First-principles data

When SrVF6 (R-3m) (-1% biaxial strain in the (11-20) plane) is calculated with PBEsol, the net magnetic moment is 0.12 μB/atom.
When Fe2As (P4/nmm) is calculated with HSE03, the net magnetic moment is 2.06 μB/atom.